Within r2SCAN+rVV10, AgMg(110) on ZrO2(001) (tetragonal zirconia structure) is found to have an interlayer distance at the interface of 1.96 Å.
Within r2SCAN+rVV10, YSe(100) grown on body-centered cubic W(110) is found to have a separation work of 1.99 J m⁻², a minimum interfacial distance of 2.79 Å and a contact potential of -2.21 eV.
Within r2SCAN+rVV10, Al(111) grown on SrMg2As2(10-11) (remark: this method failed a lab check: work of separation) is found to have a separation work of 0.703 J m⁻².
CuAl2(211) grown on HfIr3(111), lattice match 3 was studied in r2SCAN+rVV10, where its separation work equals 4.27 J m⁻², its minimum interfacial distance equals 2.37 Å and its contact potential equals -0.668 eV.